1. MoN₃Y(010) surface (Ama2, No. 40), 14.4 Å film: r2SCAN surface energy per unit area 1.03 J/m^2
2. Ir₅Rh₄(100) surface (I4/mmm, No. 139), 4.0 Å film: PBEsol surface energy per unit area 2.99 J/m^2
3. GaGeNb₄(101) surface (P4/mcc, No. 124), 8.0 Å film: vdW-DF2 (remark: doubtful: it includes the strain energy of another functional's geometry) surface energy per unit area 1.62 J/m^2
4. CoFe₃Pt₄(110) surface (P4/mmm, No. 123), 5.7 Å film: WC (remark: doubtful: it includes the strain energy of another functional's geometry) surface energy per unit area 2.76 J/m^2
5. LaHfGe3 (P63/mmc), (11-20) surface, 6.4 Å film: HSE06 (remark: doubtful: it includes the strain energy of another functional's geometry) surface energy per unit area 1.34 J/m^2
6. Au2Al (I41/amd), (001) surface, 5.7 Å film: LDA (remark: doubtful: it includes the strain energy of another functional's geometry) surface energy per unit area 0.89 J/m^2
7. AlMoNi₂(110) surface (P4/mmm, No. 123), 3.8 Å film: r²SCAN+rVV10 (remark: doubtful: it includes the strain energy of another functional's geometry) surface energy per unit area 2.38 J/m^2
8. AgNiZn₄(100) surface (C2/m, No. 12), 12.9 Å film: r2SCAN surface energy per unit area 1.01 J/m^2
9. Ag₃AuPt₂(0001) surface (P3̄m1, No. 164), 14.1 Å film: PET-OMat-S (machine-learned potential) surface energy per unit area 0.92 J/m^2
10. GeHgRb₂Se₄(100) surface (I4̄, No. 82), 7.7 Å film: PET-OMat-S (machine-learned potential) surface energy per unit area 0.12 J/m^2
11. AgAl₃Ga₄(010) surface (C2/m, No. 12), 4.3 Å film: PBEsol surface energy per unit area 0.87 J/m^2
12. LiLuSTe(112̄0) surface (P3m1, No. 156), 10.2 Å film: AM05 (remark: doubtful: it includes the strain energy of another functional's geometry) surface energy per unit area 0.60 J/m^2